Computed values

At the DFT-PBEsol level, the band of the Hf-O stretch of OH bonded to Hf (mixed with the motion of the slab's own bonds; Hf-O stretch of O bonded to Hf and Si; 2 modes per cell) at the reacting site after the step O-Hf(C5H5)2Cl* + H2O → O-Hf(C5H5)2(OH)* + HCl (earlier: HfCp2Cl2 binds at O-H and loses Cl as HCl) on α-cristobalite SiO2(101) with 4.9 single silanols per nm² (1.6 nm² cell) (remark: another conformer than in r2SCAN+rVV10; the product may have lower forms) shows a mean length of the stretching bonds of 2.015 Å.
According to r2SCAN+rVV10, the band of the Si-O stretch of O bonded to Ga and Si (mixed with the Ga-O stretch of O bonded to Ga and Si; one mode per cell) at the reacting site after the step O-H* + SiMe3(NMe2) → O-SiMe3* + HNMe2 on amorphous InGaZnO₄ with 6.9 OH/nm² (1.2 nm² cell) (remark: one small patch, and a learned potential made the glass; the product may have lower forms) has a mean length of the stretching bonds of 1.633 Å, a Cartesian force constant between the bond's two atoms (along the bond) of 25.5 eV/Å² and a share of the named motion in the band of 71 %.
According to r2SCAN+rVV10, the band of the symmetric Hf-O stretch of O bonded to two Hf and Mo (mixed with the antisymmetric Mo-F stretch of F bonded to Hf and Mo; Hf-O stretch of OH bonded to two Hf; one mode per cell) at the reacting site before the step O-MoF5* + H2O → O-MoF4(OH)* + HF (earlier: MoF6 binds at O-H and loses F as HF) on hydroxylated monoclinic HfO₂(1̄11) with terminal and bridging OH densities of 2.3 and 2.3 nm⁻² respectively (1.3 nm² cell) (remark: other bonds also changed, which the equation doesn't show) has a mean length of the stretching bonds of 2.164 Å and a Cartesian force constant between the bond's two atoms (along the bond) of 4.2 eV/Å².
At the rev-vdW-DF2 level, the band of the Ge-H stretch of GeH bonded to three Si (one mode per cell) at the reacting site before the step Cl* + H* → HCl(g) (at two neighbouring top atoms (Ge-Cl and Ge-H)) on otherwise H-terminated Si(111) (1.2 nm² cell) shows a mean length of the stretching bonds of 1.553 Å.
At the rev-vdW-DF2 level, the band of the Al-O stretch of OH bonded to two Al (2 modes per cell) at the reacting site after the step O-H* + Si(nPr)Cl3 → O-Si(nPr)Cl2* + HCl on hydroxylated (0001) surface of α-Al₂O₃ at a bridging OH coverage of 15.3 nm⁻² (1.4 nm² cell) (remark: the product may have lower forms) shows a mean length of the stretching bonds of 1.814 Å.
At the DFT-PBEsol level, the band of the symmetric Ru-O stretch of O bonded to Mo and two Ru (one mode per cell) at the reacting site after the step MoO2Cl2 → MoO2Cl* + Cl* on (2×2)-O/Ru(0001), 0.25 ML in hcp hollow sites (1.0 nm² cell) (remark: the product may have lower forms) shows a mean length of the stretching bonds of 2.100 Å.
According to DFT-PBEsol, the band of the symmetric C-H stretch of CH3 bonded to N (6 modes per cell) at the reacting site after the step O-H* + Hf(NMe2)4 → O-Hf(NMe2)3* + HNMe2 on (0001) surface of β-Si₃N₄ bearing 6.0 OH and 6.0 NH per square nanometer (1.5 nm² cell) (remark: the product may have lower forms) has a mean length of the stretching bonds of 1.111 Å.
At the r2SCAN+rVV10 level, the band of the Ge-N stretch of N bonded to two C and Ge (mixed with the skeletal bend at N bonded to two C and Ge; the higher in wavenumber of 2 such; one mode per cell) at the reacting site after the step Ge-H* + Hf(NEtMe)4 → Ge-NEtMe* + HfH(NEtMe)3 on H-terminated Ge(100)-(2×1) (one H per dimer atom) (1.3 nm² cell) (remark: the product may have lower forms) shows a mean length of the stretching bonds of 1.860 Å, a Cartesian force constant between the bond's two atoms (along the bond) of 14.8 eV/Å² and a share of the named motion in the band of 41 %.